Computed values

Q: What does r2SCAN on r2SCAN+rVV10 geometries give for a surface Al atom (bonded to F and 3 O, and to O of the adsorbate; 1.5 Å below the adsorbate-free surface's top heavy atom) beside intact adsorbed AlMe2(OiPr) on F-terminated amorphous Al2O3 (7.2 F nm⁻²) (coverage 0.90 × 10¹⁴ cm⁻²) (remark: one small patch, and a learned potential made the glass; the surface is metastable, as it has a lower form; a bond of the surface opens)?
A: The Al Bader charge (ground state) is 2.52 e and the Bader atomic charge q(Al) in the core-hole final state, hole charge counted is 2.97 e.

Task: estimate the harmonic transition-state theory on optB88-vdW//rev-vdW-DF2 result for the reaction TiCp2* → Ti(cyclo[CCHCHCHCH])(Cp)* + H* on Si-terminated C49-TiSi2(021) (axes a < c < b) (remark: the same calculation in rev-vdW-DF2 missed its lab check on barriers; the surface itself rearranges).
Answer: log10 of the forward rate coefficient in s⁻¹ at 200 °C 11.1, log10 of the forward rate coefficient in s⁻¹ at 300 °C 11.4, log10 of the forward rate coefficient in s⁻¹ at 400 °C 11.7 and log10 of the reverse rate constant in s⁻¹ at 300 °C, per site at unit coverages 1.6

Task: estimate the binary-encounter-Bethe (BEB) theory on Hartree-Fock orbitals with an ωB97M-V threshold result for gaseous BrF3 (name: bromine trifluoride) (remark: this method missed its lab check).
Answer: maximum total electron-impact ionization cross section 6.02 Å²

Task: estimate the r2SCAN+rVV10 result for monoclinic (P21/c) ZrO2 with Y on 6.25% of the cation sites and W on 3.12% of the cation sites (stress-free, one quasi-random Zr29Y2WO64 cell).
Answer: monoclinic angle β 99.0 deg and V per cation 35.19 Å3

Task: estimate the rev-vdW-DF2 result for the band of the O-H stretch of OH bonded to Ga (one mode per cell) at the reacting site before the step O-H* + SiMe3(NMe2) → O-SiMe3* + HNMe2 on InGaZnO4 (amorphous, surface OH: 6.9 nm⁻²) (lateral cell size 1.2 nm²) (remark: one small patch, and a learned potential made the glass).
Answer: mean bond length ⟨r⟩ of the stretching bonds 0.973 Å

Task: estimate the r2SCAN with HSE06 band edges result for a Bi atom occupying a Dy lattice site in dysprosium oxide [Ia-3, No. 206] (Wyckoff 8a site with 6 O neighbours, mean distance 2.28 Å, chemical potentials set to the elemental phases) (remark: the guest's 4f shell is frozen; not checked against measurements).
Answer: ΔH_f (E_F = E_VBM + E_g/2) 6.52 eV and ground-state defect charge for E_F − E_V = E_g/2 0.00 e

Q: What does r2SCAN molecular dynamics give for a recoiling P atom in InP [F-43m] (bonded to 4 In, 144-atom cell at 0 K, kicked along [-0.08 -1 -0.75], 33° from pointing at a bonded neighbour, on a line that passes 0.7 Å from the P atom 4.1 Å ahead, one trajectory after a recoil of 15.7 eV)?
A: The potential energy increase ΔU with respect to the ideal lattice after 3.42 fs is 0.62 eV, the potential energy increase ΔU with respect to the ideal lattice after 5.77 fs is 1.85 eV, the potential energy increase ΔU with respect to the ideal lattice after 8.23 fs is 3.81 eV, the potential energy increase ΔU with respect to the ideal lattice after 12.41 fs is 6.96 eV, the potential energy increase ΔU with respect to the ideal lattice after 17.25 fs is 6.19 eV and the potential energy increase ΔU with respect to the ideal lattice after 26.49 fs is 4.38 eV.

Task: estimate the RPBE on r2SCAN+rVV10 geometries result for the W/o-HfO2/W stack in short circuit ((001)-oriented Pca2_1 film, (110)-oriented metal) (film of 8 cation layers, bcc W adopting the film's in-plane lattice, abrupt interfaces, one polarization domain, polarization with cubic fluorite as the zero, top-interface outermost cations each with 1/2 O less and 1/2 N more, P oriented toward the top interface) (remark: not checked against measurements).
Answer: top-interface n-type SBH change from its stoichiometric value -0.90 eV

Q: What does r²SCAN give for niobium nitride [Fm-3m, No. 225] ([211] tensile deformation with full transverse and shear relaxation) (remark: in r2SCAN the structure is unstable, or nearly so, even before it's strained)?
A: The lateral strain normal to both the tensile axis and [01-1] at 15% elongation is -7.1 %, the lateral strain normal to both the tensile axis and [01-1] at 17.5% elongation is -8.0 %, the lateral strain normal to both the tensile axis and [01-1] at 20% elongation is -8.7 %, the lateral strain normal to both the tensile axis and [01-1] at 22.5% elongation is -9.4 %, the lateral strain normal to both the tensile axis and [01-1] at 25% elongation is -9.8 % and the lateral strain normal to both the tensile axis and [01-1] at 26.2% elongation is -9.9 %.

Q: What does LDA give for cubic rocksalt (B1) GaN with beryllium and tin substituting 8.33% and 8.33% of the cations, respectively (fully relaxed Ga40Be4Sn4N48 supercell, one special quasi-random structure) (remark: the same calculation in r2SCAN+rVV10 missed its lab check)?
A: The ΔE vs. wurtzite (B4) is 789.7 meV per formula unit.

Q: What does r2SCAN+rVV10//rev-vdW-DF2 give for the reaction consuming 5 TiF4(g) and 13 SiH3N(CH3)2(g) and releasing 13 CH3NCH2(g), 10 SiF2(g) and 26 H2(g) per Ti5Si3(s) formed (remark: this method missed its lab check, putting depositions too far uphill)?
A: The reaction energy from total electronic energies is 35.23 eV, the Δ_rG at 200 °C, p_i = 1 bar for every gas is 12.56 eV, the Δ_rG at 300 °C, p_i = 1 bar for every gas is 8.56 eV and the Δ_rG at 400 °C, p_i = 1 bar for every gas is 4.52 eV.

Task: estimate the PBEsol on r2SCAN geometries result for a PKA on the W sublattice of tungsten diselenide (2H, bonded to 6 Se, 150-atom periodic cell, 0 K, lattice optimised with r2SCAN+rVV10, four-index PKA direction [-0.32 1 -0.68 -0.47], 16° from the closest bond, path 0.7 Å from the Se atom lying 2.4 Å ahead, E_R = 29.7 eV (single run)) (remark: not checked against measurements).
Answer: trajectory maximum of E_pot − E_pot(perfect crystal) 21.45 eV

Q: What does r2SCAN on r2SCAN+rVV10 geometries give for a C atom (in C14H17Ru; bonded to H and 2 C, and to 2 Ta of the surface) of reacted Ru(EtCp)2 (split into C14H17Ru (on Ta) and H (on Ta)) on bare (110)-oriented tantalum surface (coverage 0.81 × 10¹⁴ cm⁻²) (remark: other products may be lower)?
A: The C Bader charge (ground state) is -0.39 e, the Bader atomic charge q(C) in the core-hole final state, hole charge counted is -1.32 e and the change in adsorbate Bader electron population from the ground state to the core-hole state (overestimates electron transfer) is 0.82.

Q: What does r²SCAN give for hafnium disilicide [Cmcm, No. 63] (C49 structure, axes c < a < b, in tension along [001], other stresses relaxed)?
A: The small-strain Young's modulus is 254 GPa.

Q: What does r²SCAN give for a defect pair of a F atom occupying a S lattice site and an O atom occupying a S lattice site in 2H-molybdenum disulfide [P6_3/mmc, No. 194] (2H polytype, at the measured lattice, charge 0, Cs symmetry, local vibrational mode: the 4th highest of 4, in a phonon gap)?
A: The fractional contribution of the defect's fluorine atom to the kinetic energy of the mode is 0.31, the kinetic energy distribution (KED) fraction for one molybdenum atom 2.04 Å from the defect's oxygen is 0.17, the kinetic energy distribution (KED) fraction for one molybdenum atom 2.05 Å from the defect's oxygen is 0.16, the kinetic energy distribution (KED) fraction for one molybdenum atom 2.02 Å from the defect's oxygen is 0.08 and the vibration angle of the defect's F atom with respect to the c-axis is 66 deg.

Q: What does DD-RSH-CAM give for a Fe atom occupying a Ge lattice site in quartz-type germanium dioxide (remark: this method missed its lab check on levels)?
A: The classical electron capture barrier ΔE_b (initial charge 0) is 1.93 eV.

Q: What does rev-vdW-DF2//r2SCAN+rVV10 give for the reaction Zr* + F* + HBr(g) → ZrBr* + HF(g) at the added Zr atom (originally bonded to 6 F) on β-ZrF4(100) with one added ZrF4 unit (1.54 nm² cell) (remark: not checked against measurements)?
A: The reaction energy of ligand uptake is 0.31 eV.

Q: What does r2SCAN+rVV10 give for wurtzite GaN containing 8.33 at.% indium relative to total cations ((0001) thin film under +2% biaxial strain, one quasirandom Ga44In4N48 supercell)?
A: The average Bader charge of In is 1.57 e.

Q: What does LAK ΔSCF on r2SCAN geometries give for an O atom (neighbours Ga at 1.85 Å (which has 4 O), Ga at 1.90 Å (4 O), Zn at 1.92 Å (4 O); 2.28 Å from the defect) at an O vacancy (charge 0; the missing O was bonded to 1 In, 1 Ga and 2 Zn; nearest metals In at 1.5 Å, Zn at 1.8 Å, Ga at 2.0 Å, Zn at 2.5 Å and Ga at 3.6 Å) in amorphous indium gallium zinc oxide with an atomic ratio of In:Ga:Zn = 1:3:2 (remark: not checked against measurements; a learned potential made the glass)?
A: The O 1s XPS binding energy shift vs. the mean over O atoms in the defect-free film is 0.08 eV.

Task: estimate the HSE06 ΔSCF on r2SCAN geometries result for Na on Zn's site next to S on O's site in wurtzite ZnO [P63mc] (charge +1, atom: O with 1 S at 1.73 Å, 2 Zn at 2.06 to 2.08 Å and 1 Na at 2.19 Å, 1.6 Å from the defect) (remark: such values missed their lab check).
Answer: O 1s binding energy shift with respect to the pristine bulk 1.70 eV

Task: estimate the r2SCAN+rVV10 result for Bi_4 cluster on monolayer MoSe2 (no reaction with the surface) (remark: this method missed its lab check; the flat form isn't level).
Answer: heaped or upright form energy, taken relative to the flat-lying form -1.51 eV

Task: estimate the GGA-PBEsol result for the band of the antisymmetric Rh-O stretch of O bonded to three Rh (2 modes per cell) at the reacting site after the step OMe* → O* + CH3* (earlier: OMe is adsorbed alone) on Rh(111) with no preadsorbed species (lateral cell size 1.0 nm²) (remark: the product may have lower forms).
Answer: mean bond length ⟨r⟩ of the stretching bonds 1.985 Å

Task: estimate the RPBE on rescaled r2SCAN geometries result for H trapped at a vacancy of Co in CoSi2 [Fm-3m] (H next to 2 Si) (remark: not checked against measurements).
Answer: ZPE-uncorrected E_bind(H_i–vacancy) with attraction taken as positive 0.35 eV and zero-point-corrected vacancy binding energy E_bind of interstitial H (ZPE from r2SCAN, positive when binding is favorable) 0.39 eV

Task: estimate the GGA-PBEsol result for the band of the Si-O stretch of OH bonded to Si (mixed with the bend of OH bonded to Si; motion of the slab's own bonds; 6 modes per cell) at the reacting site before the step Ru(chd)(CO)3 → Ru(chd)(CO)2* + CO (chd = 1,3-cyclohexadiene) on α-cristobalite SiO2(101) with 4.9 single silanols per nm² (1.6 nm² cell) (remark: such values missed their lab check in r2SCAN+rVV10).
Answer: mean harmonic wavenumber weighted by IR intensity 905 cm^-1

Q: What does G0W0@ωB97X-D3(BJ)//ωB97X-D3(BJ) give for gaseous CuCp(CO) (name: carbonyl(cyclopentadienyl)copper) (remark: not checked against measurements)?
A: The binding energy of occupied level 13, counted from the highest, with levels of like energy grouped is 22.2 eV, the binding energy of occupied level 14, counted from the highest, with levels of like energy grouped is 26.7 eV and the binding energy of occupied level 15, counted from the highest, with levels of like energy grouped is 35.7 eV.

Task: estimate the B3LYP-D4/C-PCM result for the second transition state in the aqueous cleavage of the Ge-Si bond of Ge(SiH3)(OH)2-SiH3 (a cluster model of SiGe) by water (6 further explicit waters, in pure water, direct path with no adduct; at this point: 2 H transfers).
Answer: d(Ge–Si) for the bond to the leaving group 4.260 Å and magnitude of the unstable-mode frequency 546 cm^-1

Q: What does rev-vdW-DF2 give for the reaction dmap* → CH3N(CH3)CH2C(CH3)O* + H* on Al/Cu-terminated η2-CuAl(001) (axes b < c < a) (dmap: 1-dimethylamino-2-propoxide) (remark: this method missed its lab check)?
A: The barrier height from the adsorbed reactant to the transition state is 1.62 eV.

Q: What does DD-r2SCAN give for a defect pair of a substitutional Bi atom and a substitutional Te atom in diamond cubic silicon [Fd-3m, No. 227] (μ_tot(q = +1) = 0 μB, μ_tot(q = 0) = 1 μB) (remark: it has rearranged away from the named sites; such values missed their lab check)?
A: The Franck–Condon shift d_FC in charge state +1, from the geometry of charge state 0 is 0.04 eV, the electron–phonon coupling strength (Huang–Rhys factor) in charge state +1, from the geometry of charge state 0 is 1.8, the effective vibrational quantum ħΩ at charge +1 along the generalized coordinate Q between charge states +1 and 0 is 23 meV, the Franck–Condon shift d_FC in charge state 0, from the geometry of charge state +1 is 0.04 eV, the electron–phonon coupling strength (Huang–Rhys factor) in charge state 0, from the geometry of charge state +1 is 1.6 and the effective vibrational quantum ħΩ at charge 0 along the generalized coordinate Q between charge states +1 and 0 is 22 meV.

Task: estimate the ωB97X-D3(BJ) result for the reaction of W(OH)3Cl2 with H2O to form W(OH)4Cl and HCl in the gas phase.
Answer: first reactant's reacting W–Cl bond length 2.28 Å, Mayer bond order of the first reactant's reacting tungsten–chlorine bond 1.09, Hirshfeld charge of W in the first reactant 0.72 e, reacting H-O bond distance in reactant 2 0.96 Å and MBO of the reacting H–O bond in reactant 2 1.00

Q: What does r2SCAN ΔSCF give for a Zn atom (neighbours O at 1.85, 1.93 and 2.28 Å; H at 1.64 Å; nearest metal Zn at 2.63 Å; 1.64 Å from the defect) at an O vacancy holding one H (charge -1; as H on metal; the missing O was bonded to 1 In, 1 Ga and 2 Zn; nearest metals Zn at 1.8 Å, Zn at 1.9 Å, Ga at 2.1 Å, In at 2.4 Å and In at 3.4 Å) in amorphous indium gallium zinc oxide with an atomic ratio of In:Ga:Zn = 2:3:1 (remark: not checked against measurements; a learned potential made the glass; metals trap two of the electrons, and in HSE06 such forms are almost never as stable as charge +1; without the cell's charged background, about 0.2 eV higher per unit of positive charge)?
A: The Zn 2p XPS binding energy shift vs. the mean over Zn atoms in the defect-free film is 0.31 eV.

Task: estimate the r2SCAN with half a core hole result for an O atom (neighbours In at 2.16 Å (which has 5 O), In at 2.21 Å (6 O), In at 2.27 Å (6 O), In at 2.29 Å (6 O)) in amorphous indium-zinc oxide (5:1 In:Zn) (defect-free quenched configuration #4, spectral broadening 1 eV, measured ZnO peak used as the energy calibration standard) (remark: such values missed their lab check; a learned potential made the glass).
Answer: rising-edge energy at 0.25 Mb in the O K-edge absorption spectrum 531.33 eV, intensity-weighted mean energy of the O K-edge absorption (528–548 eV) 538.04 eV, position of the 1st of 2 absorption peaks at the O K edge 533.8 eV and O K-edge NEXAFS peak energy (2nd peak out of 2) 537.9 eV

Q: What does HSE06 on r2SCAN geometries give for an O atom (bonded to 1 In, 2 Ga and 1 Zn; 2.54 Å from the defect) at interstitial H (charge +1; as a hydroxyl; nearest metals Zn at 2.3 Å, In at 2.4 Å, Ga at 2.6 Å, In at 2.6 Å and Ga at 2.8 Å) in amorphous indium gallium zinc oxide with an atomic ratio of In:Ga:Zn = 1:2:1 (remark: such values missed their lab check; a learned potential made the glass)?
A: The C_Q (e²qQ/h) of ¹⁷O is 2.39 MHz.